Calculated properties

one Na atom adsorbed on clean p(2×2)-reconstructed Si(100) with asymmetric dimers; transition-state theory on HSE06//r²SCAN+rVV10 with r²SCAN+rVV10's prefactor (remark: the same calculation in r2SCAN+rVV10 missed its lab check on barriers; probably depends on the cell's size; the prefactor is assumed, and may be tenfold off; only a scale, as the barrier is under 3 kT); rate per path of hopping in the easiest direction (400 °C): 7e+10 s⁻¹
Na/AlN(10-10) (single adatom, bare surface); transition-state theory on rev-vdW-DF2 with r²SCAN+rVV10's prefactor (remark: the same calculation in r2SCAN+rVV10 missed its lab check on barriers; only a scale, as the barrier is under 3 kT); rate per path of hopping in the easiest direction (25 °C): 4.1e+11 s⁻¹; rate per path of hopping in the easiest direction (100 °C): 5.8e+11 s⁻¹; rate per path of hopping in the easiest direction (250 °C): 8.5e+11 s⁻¹; rate per path of hopping in the easiest direction (400 °C): 1.1e+12 s⁻¹
single Co adatom on one layer of pseudomorphic Ru on Pt(111); transition-state theory on r²SCAN+rVV10 with PBEsol's prefactor (remark: not checked against measurements; the slab's magnetism may be an artefact; the added element's arrangement is assumed; only a scale, as the barrier is under 3 kT); rate per path of hopping in the easiest direction (250 °C): 2.6e+11 s⁻¹; rate per path of hopping in the easiest direction (400 °C): 4.8e+11 s⁻¹
single O atom adsorbed on Cu(110); transition-state theory on PBEsol with r²SCAN+rVV10's prefactor (remark: the same calculation in r2SCAN+rVV10 missed its lab check on barriers; only a scale, as the barrier is under 3 kT); rate per path of hopping in the easiest direction (400 °C): 1.6e+11 s⁻¹
Au single adatom on one-layer WSe2, 3% biaxial stretch; transition-state theory on PBEsol with r²SCAN+rVV10's prefactor (remark: the same calculation in r2SCAN+rVV10 missed its lab check on barriers); rate per path of hopping in the easiest direction (25 °C): 7.5e+09 s⁻¹; rate per path of hopping in the easiest direction (100 °C): 1.7e+10 s⁻¹
single Ti adatom on graphene under 1.5% of biaxial tension; transition-state theory on r²SCAN+rVV10 (remark: this method missed its lab check on barriers; the prefactor is assumed, and may be tenfold off); rate per path of hopping in the easiest direction (25 °C): 2.3e+06 s⁻¹; rate per path of hopping in the easiest direction (100 °C): 5.6e+07 s⁻¹; rate per path of hopping in the easiest direction (250 °C): 2.3e+09 s⁻¹; rate per path of hopping in the easiest direction (400 °C): 2e+10 s⁻¹
single Ti adatom on Ag(111) with both in-plane lattice constants reduced by 1.5%; transition-state theory on r²SCAN+rVV10 (remark: not checked against measurements; only a scale, as the barrier is under 3 kT); rate per path of hopping in the easiest direction (25 °C): 7.3e+11 s⁻¹; rate per path of hopping in the easiest direction (100 °C): 8.6e+11 s⁻¹; rate per path of hopping in the easiest direction (250 °C): 1e+12 s⁻¹; rate per path of hopping in the easiest direction (400 °C): 1.2e+12 s⁻¹
single Ag adatom on Mo(110) with both in-plane lattice constants reduced by 1.5%; transition-state theory on r²SCAN+rVV10 (remark: not checked against measurements); rate per path of hopping in the easiest direction (25 °C): 6.2e+08 s⁻¹; rate per path of hopping in the easiest direction (100 °C): 2.6e+09 s⁻¹; rate per path of hopping in the easiest direction (250 °C): 1.3e+10 s⁻¹; rate per path of hopping in the easiest direction (400 °C): 3.1e+10 s⁻¹